Computed values

Crystal & System & Theory & Remark & Result \\
\hline
amorphous In-Zn oxide (In:Zn = 1:1) & In atom (bonded to 6 O at 2.13 to 2.37 Å), defect-free, quenched sample 3 & r²SCAN & such values missed their lab check, which had only other elements; a learned potential made the glass & quadrupole coupling C_Q of ¹¹⁵In 220 MHz; field-gradient asymmetry η 0.45 \\
amorphous InGaZnO4 & In atom (bonded to 5 O; to 6 O without the defect; 3.04 Å from the defect) at an O vacancy (charge +2; the missing O was bonded to 2 In, 1 Ga and 1 Zn; nearest metals Ga at 2.2 Å, Zn at 2.4 Å, In at 2.4 Å, In at 3.0 Å and Zn at 3.4 Å) & LAK on r²SCAN geometries & such values missed their lab check, which had only other elements; a learned potential made the glass; the sign means little, as η is near 1 & quadrupole coupling C_Q of ¹¹⁵In 321 MHz \\
amorphous In$_2$O$_3$ & In atom (bonded to 6 O; 3.86 Å from the defect) at interstitial H (charge -1; as a hydroxyl; nearest metals In at 2.6 Å, In at 2.7 Å, In at 2.8 Å, In at 2.9 Å and In at 2.9 Å) & r²SCAN & such values missed their lab check, which had only other elements; a learned potential made the glass; it may ionize in a larger cell; metals trap two of the electrons, and in HSE06 such forms are almost never as stable as charge +1; includes a lasting rearrangement of the glass & quadrupole coupling C_Q of ¹¹⁵In 124 MHz; field-gradient asymmetry η 0.68 \\
non-crystalline In–Ga–Zn oxide with [In]:[Ga]:[Zn] = 2:1:1 & In atom (with a share of the trapped electrons; neighbours O at 2.11, 2.18, 2.26 and 2.40 Å; nearest metal In at 3.18 Å; 1.63 Å from the defect) at an O vacancy (charge 0; the missing O was bonded to 2 In and 1 Ga; nearest metals In at 1.6 Å, In at 1.8 Å, In at 2.7 Å, Ga at 2.8 Å and Ga at 3.4 Å) & LAK on r²SCAN geometries & such values missed their lab check, which had only other elements; a learned potential made the glass & quadrupole coupling C_Q of ¹¹⁵In -205 MHz; field-gradient asymmetry η 0.26 \\
non-crystalline In–Ga–Zn oxide with [In]:[Ga]:[Zn] = 1:3:2 & In atom (bonded to 5 O; 3.91 Å from the defect) at an O vacancy (charge 0; the missing O was bonded to 2 In, 1 Ga and 1 Zn; nearest metals In at 1.4 Å, Ga at 1.6 Å, In at 2.5 Å, Zn at 2.6 Å and Ga at 3.7 Å) & HSE06 on r²SCAN geometries & such values missed their lab check, which had only other elements; a learned potential made the glass; the sign means little, as η is near 1 & quadrupole coupling C_Q of ¹¹⁵In 277 MHz \\
non-crystalline In–Ga–Zn oxide with [In]:[Ga]:[Zn] = 10:1:1 & In atom (bonded to 6 O; 2.72 Å from the defect) at interstitial H (charge -1; as a hydroxyl; nearest metals In at 2.6 Å, Zn at 2.6 Å, In at 2.7 Å, In at 2.8 Å and Zn at 2.9 Å) & LAK on r²SCAN geometries & such values missed their lab check, which had only other elements; a learned potential made the glass; it may ionize in a larger cell; metals trap two of the electrons, and in HSE06 such forms are almost never as stable as charge +1 & quadrupole coupling C_Q of ¹¹⁵In 179 MHz \\
a-InGaO (In:Ga = 3:1) & In atom (bonded to 6 O at 2.05 to 2.29 Å), no defects, quench #2 & r²SCAN with semicore states & such values missed their lab check, which had only other elements; a learned potential made the glass & quadrupole coupling C_Q of ¹¹⁵In -245 MHz \\
amorphous In-Zn oxide (In:Zn = 5:1) & In atom (neighbours O at 2.11, 2.14, 2.17, 2.17 and 2.30 Å; nearest metal Zn at 3.00 Å; 2.15 Å from the defect) at an O vacancy (charge +2; the missing O was bonded to 4 In; nearest metals In at 2.1 Å, In at 2.2 Å, In at 2.4 Å, In at 2.8 Å and In at 3.6 Å) & r²SCAN & such values missed their lab check, which had only other elements; a learned potential made the glass & quadrupole coupling C_Q of ¹¹⁵In 281 MHz; field-gradient asymmetry η 0.64 \\
non-crystalline In–Ga–Zn oxide with [In]:[Ga]:[Zn] = 2:1:2 & In atom (bonded to 6 O; 3.49 Å from the defect) at an O vacancy (charge +2; the missing O was bonded to 1 Ga and 3 Zn; nearest metals Ga at 2.1 Å, Zn at 2.2 Å, Zn at 2.3 Å, Zn at 2.7 Å and Zn at 3.2 Å) & HSE06 on r²SCAN geometries & such values missed their lab check, which had only other elements; a learned potential made the glass; includes a lasting rearrangement of the glass & quadrupole coupling C_Q of ¹¹⁵In 159 MHz \\
amorphous In-Ga-Zn oxide (In:Ga:Zn = 5:1:3) & In atom (bonded to 6 O; 3.89 Å from the defect) at an O vacancy (charge +2; the missing O was bonded to 1 In, 1 Ga and 2 Zn; nearest metals Zn at 2.0 Å, Zn at 2.3 Å, In at 2.6 Å, Ga at 2.9 Å and Ga at 3.2 Å) & r²SCAN & such values missed their lab check, which had only other elements; a learned potential made the glass; includes a lasting rearrangement of the glass & quadrupole coupling C_Q of ¹¹⁵In -144 MHz; field-gradient asymmetry η 0.86 \\
non-crystalline In–Ga–Zn oxide with [In]:[Ga]:[Zn] = 3:1:1 & In atom (bonded to 6 O; 3.00 Å from the defect) at interstitial H (charge -1; as a hydroxyl; nearest metals Ga at 2.5 Å, In at 2.7 Å, In at 3.0 Å, In at 3.0 Å and In at 3.3 Å) & HSE06 on r²SCAN geometries & such values missed their lab check, which had only other elements; a learned potential made the glass; it may ionize in a larger cell; metals trap two of the electrons, and in HSE06 such forms are almost never as stable as charge +1; includes a lasting rearrangement of the glass; the sign means little, as η is near 1 & quadrupole coupling C_Q of ¹¹⁵In 193 MHz \\
amorphous In-Ga-Zn oxide (In:Ga:Zn = 2:2:1) & In atom (bonded to 6 O at 2.12 to 2.34 Å) (the lower in coupling of 2 such), defect-free, quenched sample 7 & HSE06 on r²SCAN geometries & such values missed their lab check, which had only other elements; a learned potential made the glass & quadrupole coupling C_Q of ¹¹⁵In 131 MHz \\
non-crystalline In–Ga–Zn oxide with [In]:[Ga]:[Zn] = 4:2:3 & In atom (bonded to 6 O at 2.11 to 2.32 Å), no defects, quench #5 & r²SCAN & such values missed their lab check, which had only other elements; a learned potential made the glass & quadrupole coupling C_Q of ¹¹⁵In -134 MHz; field-gradient asymmetry η 0.51 \\
non-crystalline In–Ga–Zn oxide with [In]:[Ga]:[Zn] = 1:1:2 & In atom (bonded to 4 O; to 5 O without the defect; 2.32 Å from the defect) at an O vacancy (charge +2; the missing O was bonded to 1 In, 1 Ga and 2 Zn; nearest metals Zn at 1.7 Å, In at 2.3 Å, Ga at 2.5 Å, Zn at 3.1 Å and Zn at 3.3 Å) & HSE06 on r²SCAN geometries & such values missed their lab check, which had only other elements; a learned potential made the glass; includes a lasting rearrangement of the glass & quadrupole coupling C_Q of ¹¹⁵In 272 MHz \\
amorphous In-Ga oxide (In:Ga = 1:1) & In atom (bonded to 5 O; 2.62 Å from the defect) at an O vacancy holding two H (charge 0; as two H on metals; the missing O was bonded to 1 In and 2 Ga; nearest metals Ga at 1.9 Å, Ga at 2.0 Å, In at 2.2 Å, In at 3.5 Å and Ga at 3.7 Å) & HSE06 on r²SCAN geometries & such values missed their lab check, which had only other elements; a learned potential made the glass & quadrupole coupling C_Q of ¹¹⁵In -291 MHz \\
amorphous In-Ga-Zn oxide (In:Ga:Zn = 3:1:2) & In atom (bonded to 6 O; 3.95 Å from the defect) at interstitial H (charge -1; as a hydroxyl; nearest metals Ga at 2.3 Å, In at 2.7 Å, In at 2.7 Å, Zn at 3.1 Å and In at 3.2 Å) & HSE06 on r²SCAN geometries & such values missed their lab check, which had only other elements; a learned potential made the glass; metals trap two of the electrons, and in HSE06 such forms are almost never as stable as charge +1; includes a lasting rearrangement of the glass & quadrupole coupling C_Q of ¹¹⁵In -265 MHz \\
amorphous In-Ga-Zn oxide (In:Ga:Zn = 2:1:3) & In atom (bonded to 6 O; 3.81 Å from the defect) at interstitial H (charge -1; as H on metal; nearest metals Zn at 1.7 Å, In at 2.0 Å, Zn at 3.0 Å, In at 3.0 Å and Zn at 3.5 Å) & r²SCAN & such values missed their lab check, which had only other elements; a learned potential made the glass; usually not the lowest form at this charge & quadrupole coupling C_Q of ¹¹⁵In 217 MHz; field-gradient asymmetry η 0.13 \\
a-InZnO (In:Zn = 2:1) & In atom (bonded to 5 O; 3.85 Å from the defect) at interstitial H (charge -1; as a hydroxyl; nearest metals In at 2.5 Å, In at 2.8 Å, In at 2.8 Å, In at 3.1 Å and In at 3.4 Å) & HSE06 on r²SCAN geometries & such values missed their lab check, which had only other elements; a learned potential made the glass; metals trap two of the electrons, and in HSE06 such forms are almost never as stable as charge +1; includes a lasting rearrangement of the glass & quadrupole coupling C_Q of ¹¹⁵In 289 MHz \\
non-crystalline In–Ga–Zn oxide with [In]:[Ga]:[Zn] = 1:2:1 & In atom (with a share of the trapped electrons; neighbours O at 2.17, 2.22, 2.35 and 2.37 Å; nearest metal Ga at 2.65 Å; 4.55 Å from the defect) at interstitial H (charge -1; as a hydroxyl; nearest metals Ga at 2.3 Å, Zn at 2.3 Å, In at 2.6 Å, Ga at 2.8 Å and Ga at 3.0 Å) & LAK on r²SCAN geometries & such values missed their lab check, which had only other elements; a learned potential made the glass; it may ionize in a larger cell; metals trap two of the electrons, and in HSE06 such forms are almost never as stable as charge +1 & quadrupole coupling C_Q of ¹¹⁵In -391 MHz; field-gradient asymmetry η 0.24 \\
non-crystalline In–Ga–Zn oxide with [In]:[Ga]:[Zn] = 4:1:1 & In atom (bonded to 5 O; 3.69 Å from the defect) at an O vacancy holding two H (charge +2; as one H on metal and a hydroxyl; the missing O was bonded to 3 In and 1 Zn; nearest metals Zn at 1.9 Å, In at 2.1 Å, In at 2.2 Å, In at 2.4 Å and In at 3.6 Å) & LAK on r²SCAN geometries & such values missed their lab check, which had only other elements; a learned potential made the glass & quadrupole coupling C_Q of ¹¹⁵In -201 MHz \\
amorphous In-Zn oxide (In:Zn = 1:3) & In atom (bonded to 5 O; 3.32 Å from the defect) at interstitial H (charge +1; as a hydroxyl; nearest metals Zn at 2.5 Å, Zn at 2.5 Å, Zn at 2.6 Å, Zn at 2.6 Å and Zn at 2.6 Å) & r²SCAN & such values missed their lab check, which had only other elements; a learned potential made the glass; includes a lasting rearrangement of the glass & quadrupole coupling C_Q of ¹¹⁵In 77 MHz; field-gradient asymmetry η 0.70 \\